hybrid DFT (HSE06) run on h-BN in P63/mmc, B on N's site, at the measured lattice, charge -1, spin 1/2, about C3v symmetry, nucleus: B with 3 B at 1.57 Å, part of the defect and with the most spin (remark: in a test radical the isotropic part was over 25% off the all-electron value) finished: isotropic component of the boron-11 hyperfine interaction = 25.7 MHz, axial part b of the boron-11 hyperfine tensor (where A∥ = a + 2b) = 24.4 MHz